Computed values

| Crystal | Space group | Functional | Result |
|---|---|---|---|
| SrMn2S4 | Fdd2 | r2SCAN | mean Mn spin magnetic moment including the spin polarization it induces 3.9 μ_B |
| cubic Pd5Cu5B2 | F-43m | r2SCAN | Bader partial charge averaged over Pd sites -0.21 e; Bader partial charge averaged over Cu sites 0.14 e; Bader partial charge averaged over B sites 0.17 e |
| rhombohedral CsTl2AlF6 | R-3m | r²SCAN shifted to the HSE06 gap | E_onset (direct absorption, α = 1/μm) 5.75 eV; calculated offset of the absorption onset above the band gap 0.00 eV; E_onset (direct absorption, α = 10/μm) 5.92 eV; direct absorption coefficient at 589 nm 0.00 per μm; theoretical maximum power conversion efficiency of a 0.5 μm thick solar cell from direct absorption 0.0 % |
| monoclinic CsSn3Br7 | C2/m | r²SCAN+rVV10 shifted to the HSE06 gap | calculated offset of the absorption onset above the band gap 0.16 eV; E_onset (direct absorption, α = 10/μm) 2.91 eV; direct absorption coefficient at 589 nm 0.00 per μm; theoretical maximum power conversion efficiency of a 0.5 μm thick solar cell from direct absorption 8.4 % |
| Hf2SeS3 | P-3m1 | r²SCAN+rVV10 | hole effective mass in the ab plane 2.1 m_0; c-axis hole effective mass 0.31 m_0 |
| monoclinic C6H4CuN6O2 | P2_1/m | r²SCAN+rVV10 | mean Cu spin magnetic moment including the spin polarization it induces 1 μ_B |
| Rb2LiLuCl6 | Fm-3m | HSE06 | calculated minimum vertical gap between the valence and conduction bands 6.74 eV; calculated E_gap with SO coupling 6.66 eV |
| tetragonal ordered CaPd2Sn0.5Ge1.5 | P-4m2 | r2SCAN | Pd–Ge nearest-neighbor distance 2.45 Å; Pd–Sn nearest-neighbor distance 2.65 Å; Ca–Pd nearest-neighbor distance 3.26 Å |
| monoclinic CuFe2Cl8 | C2/m | HSE06 | largest absolute integrated magnetization in any Fe atomic sphere 3.88 μ_B; largest absolute integrated magnetization in any Cu atomic sphere 0.67 μ_B; largest absolute integrated magnetization in any Cl atomic sphere 0.19 μ_B |
| orthorhombic Ba3Au3In8 | Immm | r2SCAN | calculated E_gap with SO coupling 0.00 eV |
| orthorhombic PbGaO(BO3) | Pnma | r2SCAN | electron density-of-states effective mass 2.6 m_0; conduction band effective density of states Nc at 300 K 1e+20 cm⁻³; energy separation between the two lowest conduction bands 0.20 eV; effective mass of a hole (m*h) 2.1 m_0; valence band DOS mass 3.6 m_0; VB effective density of states at 300 K 1.7e+20 cm⁻³ |
| monoclinic KRh2Se4 | P2/m | r²SCAN+rVV10 | imaginary part of the dielectric constant due to interband transitions at 0.5 eV 2.1; imaginary part of the dielectric constant due to interband transitions at 0.75 eV 3.8; imaginary part of the dielectric constant due to interband transitions at 1 eV 4.7; imaginary part of the dielectric constant due to interband transitions at 1.25 eV 4.1; imaginary part of the dielectric constant due to interband transitions at 1.5 eV 9.6; imaginary part of the dielectric constant due to interband transitions at 2 eV 9.8 |
| tetragonal LaRuIrGe2 | I-4m2 | r2SCAN | density of states at the Fermi level with spin-orbit coupling 0.46 per eV per atom |
| K3PS4 | Pnma | r²SCAN+rVV10 shifted to the HSE06 gap | E_onset (direct absorption, α = 1/μm) 4.28 eV; calculated offset of the absorption onset above the band gap 0.20 eV; E_onset (direct absorption, α = 10/μm) 4.51 eV; direct absorption coefficient at 589 nm 0.00 per μm; theoretical maximum power conversion efficiency of a 0.5 μm thick solar cell from direct absorption 0.0 % |
| monoclinic Na3La2CeTe6 | C2/m | r²SCAN+rVV10 | Bader volume averaged over Na sites 10.3 Å3; Bader volume averaged over La sites 23.5 Å3; Bader volume averaged over Ce sites 22.8 Å3; Bader volume averaged over Te sites 51.0 Å3 |
| monoclinic MnPd4Pt | P2/m | r2SCAN | ρλ along the worst axis 12.9 ×10⁻¹⁶ Ω m² |
| Y6P2Te3Se | C2/m | r²SCAN+rVV10 | CIE L* 56; CIELAB a* -1; CIELAB b* 1; metric chroma C*ab 2 |
| hexagonal Nb2Ni12P7 | P-6 | r2SCAN | volume per atom 11 Å^3/atom |
| tetragonal NbCo2Zn | P4/mmm | r2SCAN | Co–Zn nearest-neighbor distance 2.55 Å; Nb–Co nearest-neighbor distance 2.60 Å |
| Y6Bi2As3Te | C2/m | r²SCAN+rVV10 | imaginary part of the dielectric constant due to interband transitions at 0.5 eV 1.1; imaginary part of the dielectric constant due to interband transitions at 0.75 eV 0.84; imaginary part of the dielectric constant due to interband transitions at 1 eV 3.0; imaginary part of the dielectric constant due to interband transitions at 1.25 eV 6.4; imaginary part of the dielectric constant due to interband transitions at 1.5 eV 8.4; imaginary part of the dielectric constant due to interband transitions at 2 eV 9.2 |
| tetragonal Sc2Cu2In | P4_2/mnm | r2SCAN | free-carrier plasma frequency 3.15 eV; square root of the mean-square Fermi velocity 3.01 ×10⁵ m/s; resistivity–mean free path product (ρλ) 16.2 ×10⁻¹⁶ Ω m²; minimum plasma frequency 2.53 eV; maximum plasma energy ħω_p 4.12 eV; ρλ product along the best axis 9.78 ×10⁻¹⁶ Ω m² |
| Y2Pt3Si5 | Ibam | r2SCAN | imaginary part of the dielectric constant due to interband transitions at 0.5 eV 51; imaginary part of the dielectric constant due to interband transitions at 0.75 eV 33; imaginary part of the dielectric constant due to interband transitions at 1 eV 27; imaginary part of the dielectric constant due to interband transitions at 1.25 eV 25; imaginary part of the dielectric constant due to interband transitions at 1.5 eV 21; imaginary part of the dielectric constant due to interband transitions at 2 eV 17 |
| hexagonal Sc4SbS3 | P6_3/mmc | r2SCAN | ħω_p (intraband, unscreened) 3.43 eV; minimum unscreened plasma energy over polarizations 1.56 eV; energy of the lowest plasmon mode 18.81 eV; plasmonic quality factor −ε1/ε2 at 633 nm 0.65; total solar absorptance of an opaque surface 42 %; luminous transmittance T_lum for a 10 nm thin film 56 % |
| CsHgIrF6 | P312 | r²SCAN shifted to the HSE06 gap | calculated offset of the absorption onset above the band gap 0.09 eV; E_onset (direct absorption, α = 10/μm) 2.54 eV; direct absorption coefficient at 589 nm 0.00 per μm; theoretical maximum power conversion efficiency of a 0.5 μm thick solar cell from direct absorption 13.2 % |
| Fe2Pt6B | Fm-3m | r2SCAN | electron occupation of the 3d subshell per iron atom 6.3; normalized first moment of the occupied Fe 3d projected density of states about EF -4.16 eV; electron occupation of the 5d subshell per platinum atom 9.0; normalized first moment of the occupied Pt 5d projected density of states about EF -3.82 eV; electron occupation of the 2p subshell per boron atom 2.6; normalized first moment of the occupied B 2p projected density of states about EF -6.37 eV |
| KNa3Cl4 | Cmmm | r²SCAN+rVV10 | electron effective mass along a 0.42 m_0; electron m* (∥ c) 0.43 m_0; electron m* (∥ b) 0.43 m_0 |
| orthorhombic ScGeSi | Cmcm | r2SCAN | dNN(Si–Si) 2.38 Å; dNN(Ge–Ge) 2.67 Å; Sc–Si nearest-neighbor distance 2.78 Å |
| VWAsP | Pmn21 | r2SCAN | volume per atom 15 Å^3/atom |
| triclinic KAg2RhCl8 | P-1 | r²SCAN+rVV10 | Rh–Cl nearest-neighbor distance 2.32 Å; Ag–Cl nearest-neighbor distance 2.46 Å; K–Cl nearest-neighbor distance 3.09 Å |
| Mg14ZrV | Amm2 | r2SCAN | total magnetic moment per atom 0.0 μB per atom |
| monoclinic Cs3Sn2(SO4)2Cl3 | C2/m | r2SCAN | volume per atom 24 Å^3/atom |
| orthorhombic ZnV2O(PO4)2 | Pnma | r²SCAN+U | shear modulus of elasticity 45.6 GPa; elastic modulus 116 GPa; Poisson ratio 0.27; crystal density 3.89 g/cm^3; bulk modulus (K) 58.1 GPa; universal anisotropic index 2.9 |